Simulation summary

formula & space group & system & theory & remark & result \\
\hline
monoclinic BiIn2GaS6 & P2_1/m & Mg_Ga center, at the allowed chemical potentials that minimize its formation energy & r²SCAN+rVV10 with HSE06 band edges & - & defect formation energy E^f for a mid-gap Fermi level 0.62 eV \\
monoclinic Bi3AsS6 & P2_1/m & - & r²SCAN+rVV10 & - & monolayer IP 5.55 eV; monolayer EA 4.33 eV; layer height h from lowest to highest nucleus 10.16 angstrom; basal spacing of the crystal 11.26 angstrom; closest interlayer contact distance 3.27 angstrom \\
triclinic C12H24MgO2 & P-1 & (0 1 0)-oriented surface, top layer H (out of H2C), then H (out of 4 H), H, a half layer of C, a half layer of C, 3 H (out of 4 H), H, HC (out of H2C) and H2C & r²SCAN+rVV10 & - & out-of-plane displacement of outer hydrogen atoms (positive away from the slab centre) 0.03 angstrom \\
NaPb2IO6 & P21/c & (100) surface, ending in half a plane of Na over O & r²SCAN & - & out-of-plane displacement of outer sodium atoms (positive away from the slab centre) -0.27 angstrom \\
rhombohedral Bi3P & R3m & - & r²SCAN+rVV10 & - & enthalpy of formation 0.10 eV atom⁻¹ \\
monoclinic TiGeO4 & P2_1/c & F_O center, 4e (0.16, 0.19, 0.36) & HSE06 & further charges may be stable & trap level E_t − E_v (1+/0) 2.96 eV; trap depth E_c − E_t (1+/0) 0.26 eV \\
Ba3SrSb2O9 & P-1 & self-trapped hole & r²SCAN & - & energy gain of the trapped state over the delocalized state 0.89 eV; level position above the VBM 2.50 eV; distortion energy E_dist 1.61 eV \\
monoclinic ordered Hf0.5Zr0.5O2 & Pc & nearest-neighbor Al_Zr–Ti_Hf pair, atomically ordered alloy & PBE0 & the host may rearrange around Al_Zr–Ti_Hf(+1); the host may rearrange around Al_Zr–Ti_Hf(+2) & trap level E_t − E_v (2+/1+) 0.82 eV \\
orthorhombic Ca3AlP3 & Pnma & Li_Ca center, 4c position, (x, y, z) = (0.27, 0.25, 0.29), growth chemical potentials minimizing the defect's E_form & r²SCAN with HSE06 band edges & - & E_form at the VBM (q = +1) 0.95 eV; E_form at the VBM (q = 0) 1.04 eV; E_form at the VBM (q = -1) 1.40 eV \\
hexagonal ScTaN2 & P6_3/mmc & (0001)-oriented surface, top layer a half layer of Sc, then N & r²SCAN & - & E_surf 3.19 J m-2 \\
baddeleyite-type HfO2 & - & nearest-neighbor Ba_Hf–F_O pair & HSE06 & the host may rearrange around Ba_Hf–F_O(+1) & trap level E_t − E_v (1+/1−) 1.38 eV; trap depth E_c − E_t (1+/1−) 4.31 eV \\
tetragonal Hf2Pd & I4/mmm & (1 0 3)-oriented surface, top layer Hf2Pd, then Hf2Pd & r²SCAN & - & work function 4.04 eV \\
hexagonal K5AuP2 & P6_3/mmc & V_Au center & r²SCAN+rVV10 with HSE06 band edges & - & unpaired-spin count for q = 0 1; unpaired-spin count for q = -1 0.00 \\
HP2-SiS2 & - & V_S center, 4e (0.41, 0.14, 0.58), under optimal growth conditions for forming this defect & r²SCAN with HSE06 band edges & - & E_form at the VBM (q = +2) -0.31 eV; E_form at the VBM (q = +1) 1.38 eV; E_form at the VBM (q = 0) 1.42 eV; E_form at the VBM (q = -1) 4.83 eV; E_form at the VBM (q = -2) 8.67 eV \\
trigonal Sc4C & P-3m1 & (10-10)-oriented surface, top layer 2 Sc, then C & r²SCAN & - & work function 3.19 eV \\
B1 TaC & - & dilute F_C center & r²SCAN & - & ΔH_sol at saturation 2.01 eV; ΔV 4.8 Å³ per solute atom \\
tetragonal BiAl2Se4 & P4/nnc & Br_Se center & r²SCAN+rVV10 with HSE06 band edges & - & unpaired-spin count for q = +1 0.00; unpaired-spin count for q = 0 1; unpaired-spin count for q = -1 0.00 \\
AlCrTaO6 & P42nm & - & r²SCAN & - & magnitude of the spin contribution to the chromium magnetic moment in the presence of SOC 1.73 μB; net spin moment with SOC 2.00 μB per formula unit \\
rhombohedral InSb2Te4 & R-3m & neutral V_Te center, Te-rich chemical potential, lattice site 6c, frac. coords. [0, 0, 0.13] & r²SCAN+rVV10 & - & defect formation enthalpy ΔH_f 1.21 eV \\
tetragonal HgBiSb & I4mm & - & r²SCAN+rVV10 & - & volume 30.3 Å³/atom \\
monoclinic LiBa2ReN4 & P2_1/m & (1 0 -1)-oriented surface, top layer Ba, then Li, from the bulk band edges & r²SCAN & - & E_vac − E_CBM 0.62 eV \\
chalcopyrite-type BeSiP2 & - & (1 0 1)-oriented surface, top layer a half layer of P, then Be & r²SCAN & - & out-of-plane displacement of outer phosphorus atoms (positive away from the slab centre) -0.20 angstrom \\
YAG (Y3Al5O12) & - & V_O center & r²SCAN with HSE06 band edges & further charges may be stable & 300 K emission peak width (FWHM) for capture of a VBM hole by the +1 charge state 0.82 eV \\
tetragonal Ga4GeSb2Te & I-42m & Cr_Ga center, at the allowed chemical potentials that minimize its formation energy & r²SCAN+rVV10 with HSE06 band edges & - & defect formation energy E^f for a mid-gap Fermi level 1.64 eV \\